Calculated properties

[HSE06 hybrid DFT] Zr3Sc5Pb8 (Cm) (remark: doubtful: it includes the strain energy of another functional's geometry): formation energy referenced to the Pnma phases of ScPb and ZrPb = -2.934 meV atom⁻¹